## ScAuAl in F-43m
PBE results
lowest optical phonon frequency at Γ (imaginary shown as negative): 172.4 cm-1